DFT results

LMBJ gives SrB2PtO6 (R-3) a calculated maximum gap around the Fermi energy of 3.364 eV and a calculated energy of the lowest unoccupied state relative to the highest occupied state of 3.364 eV.